Co5Ni2Al5 (space group C2, monoclinic), neutral point defect V_Co (next to 2 Al, 8 Co and 2 Ni), calculated in a cell of 36 atoms
functional: r²SCAN
DOS within ~0.4 eV of EF: 0.689 states/eV per atom
degree of spin polarisation around EF: -51.25 %
total magnetization of the cell: 21.37 Bohr magnetons
largest local spin magnetic moment μ_spin: 1.863 Bohr magnetons

CsCl-type VRu, point defect Sr_V, 1/16 substitution
functional: r²SCAN+SOC
DOS within ~0.4 eV of EF: 1.286 states/eV per atom

Pd3AuP8 (space group R-3, rhombohedral), point defect S_P (next to 1 P and 3 Pd), 12.5% S doping
functional: r²SCAN
DOS within ~0.4 eV of EF: 0.391 states/eV per atom

TiPdGe (space group P-62m), Pb substituting for Ge (next to 6 Pd and 3 Ti), 11.1% Pb
functional: GGA-PBEsol
remark: doubtful: the average over energy may be far from the value at the Fermi level itself, and can even change the other way
DOS within ~0.4 eV of EF: 0.639 states/eV per atom